Simulation summary

hexagonal Hf2Te (P6_3/mmc) was studied in optB86b-vdW, where its calculated band gap equals 0.0 eV.
orthorhombic Nb2SbS10 (P2_12_12) was studied in DD-r2SCANH with spin-orbit coupling, where its calculated band gap equals 2.3 eV.
Dy2InGe2 (P4/mbm) was studied in r2SCAN (remark: 4f moments left out), where its net magnetization equals 0.0 μB per atom.
tetragonal MgHgSn2P4 (I-4) was studied in HSE06, where its calculated Eg^dir equals 1.29 eV.
SrUO4 (R-3m) was studied in HSE06, where its calculated Eg^dir equals 4.00 eV, its density equals 7.97 g cm⁻³ and its E_hull (compound itself excluded from the hull) equals 26 meV atom⁻¹.
Within HSE06, monoclinic Hg3ZrSe2Cl6 (P2_1/c) is found to have a calculated band gap of 3.8 eV.
rhombohedral BaSn(BO3)2 (R-3) was studied in r2SCAN, where its density equals 4.80 g cm⁻³, its E_hull (compound itself excluded from the hull) equals -17 meV atom⁻¹ and its atomisation energy per atom equals 6.08 eV atom⁻¹.
Within phonons at Γ and the response to a field (r2SCAN), monoclinic Mg2CdZn2Se5 (C2) (temperature: 900, bands: hse06, carriers: electrons, doping: 19) is found to have a static dielectric constant εs (AMSET input) of 8.4 and an effective energy of the polar optical phonons of 31 meV.
Within r2SCAN, a (1 1 0) slab of cubic Ti3GaN (Pm-3m) is found to have a work function of 2.9 eV.
Within r2SCANh, monoclinic CaLaMgTaO6 (Pc) is found to have a net magnetization of 0.0 μB per atom.
Within r2SCAN, monoclinic VReO4 (C2/m) is found to have a net magnetization of 0.0 μB per atom.
orthorhombic Na2AuSb (Cmcm) was studied in r2SCAN, where its bulk modulus K equals 28 GPa.
Within r2SCAN, Fe7PtN2 (P4/mmm) is found to have a net magnetization of 2.0 μB per atom.
Within r2SCAN, hexagonal LiCo6Ge6 (P6/mmm) is found to have a bulk modulus K of 151 GPa.
tetragonal ZrVO4 (I4_1/a) was studied in HSE06, where its calculated Eg^dir equals 2.17 eV and its calculated band-gap energy (incl. SOC) equals 2.17 eV.
cubic Ti2ReRh (Fm-3m) was studied in r2SCAN, where its net magnetization equals 0.0 μB per atom.
Within HSE06, orthorhombic perovskite TmFeO3 (remark: 4f levels left out) is found to have a calculated Eg^dir of 3.65 eV.
MgSnAsP (I212121) was studied in HSE06, where its calculated band gap equals 1.7 eV.
Within phonons alone in r2SCAN, at 300 K, orthorhombic Nb7B4C4 (Immm) is found to have an electron λ_mfp(300 K) of 9.7 nm and a phonon-limited electrical resistivity at 300 K of 27.87 uOhm cm.
Within AMSET (on r2SCAN's bands), rhombohedral Mg3TeO6 (R-3) (wavelength: 213, thickness: 1200, diameter: 40, bias: 3, gap: G0W0, bands: semilocal) is found to have a photodiode electron mobility μn of 110.9 cm²/(V s) and a hole mobility in the photodiode of 3.8 cm²/(V s).
rhombohedral FeAlO3 (R-3) was studied in r2SCAN+U, where its MFP above which phonons contribute half of κL at 300 K from the Boltzmann transport equation with r²SCAN+U equals 57.5 nm and its four-phonon contribution to the total scattering rate of heat-carrying phonons at 300 K (BTE, r2SCAN+U) equals 3.8 %.
Within rev-vdW-DF2, rhombohedral Y8CN3 (R-3m) is found to have a formation energy from the elements of -1.0 eV atom⁻¹.
Within r2SCAN, tetragonal Zr3Si (P4_2/n) is found to have a ratio of the second-largest to the largest principal plasma energy of 0.80, a solar absorptance of a flat surface of 42 %, a visible light transmittance of a film 10 nm thick of 25 %, a negative of the ratio of the real to the imaginary part of the permittivity at 633 nm of 0.089, a R(633 nm) of 56 % and a difference in %R between polarizations (λ = 633 nm) of 0 points.
Within r2SCAN, hexagonal Sr3GaN3 (P6_3/m) (temperature: 300) is found to have a maximum directional lattice thermal conductivity at 300 K from the Boltzmann transport equation with r2SCAN of 6.81 W m⁻¹ K⁻¹, an isotopically pure average lattice thermal conductivity at 300 K (r2SCAN, BTE) of 5.25 W m⁻¹ K⁻¹, a Γ_4ph/Γ_total of heat-carrying phonons at 300 K (r2SCAN, BTE) of 4.9 %, a Λ at κ_cum/κL = 0.5 (r2SCAN phonon BTE, 300 K) of 48.2 nm, a lattice thermal conductivity along the a axis at 300 K from the Boltzmann transport equation with r2SCAN of 4.44 W m⁻¹ K⁻¹ and a lattice contribution to the thermal conductivity along b at 300 K (Boltzmann transport, r2SCAN meta-GGA) of 4.44 W m⁻¹ K⁻¹.
monoclinic Ge3MoO6 (C2/c) was studied in HSE06, where its calculated band gap equals 2.8 eV.
Heusler Co2HfSn (Fm-3m) was studied in r2SCAN, where its formation energy from the elements equals -0.4 eV atom⁻¹.
Within HSE06, trigonal Ga2Al4O9 (P-3c1) is found to have a lattice contribution to the thermal conductivity at 300 K, maximum over all directions (Boltzmann transport, HSE06) of 17.19 W m⁻¹ K⁻¹.
Within r2SCAN+rVV10, tetragonal Ba2ZnIn7 (P-4m2) is found to have a net magnetization of 0.0 μB per atom.
tetragonal Rh4In3Ga (P4/mmm) was studied in r2SCAN+rVV10, where its modulus of elasticity in shear equals 74 GPa and its Young's modulus (Y) equals 196 GPa.
Within r2SCANh, monoclinic CaAl2O4 (P2_1) is found to have a net magnetization of 0.0 μB per atom.
Within r2SCAN, the (061) surface of Co3Al2B2 (Cmmm) is found to have a surface energy per unit area of 1.8 J m-2.
Within r2SCAN+rVV10, hexagonal AgTaS2 (P6_3mc) is found to have a bulk modulus K of 112 GPa.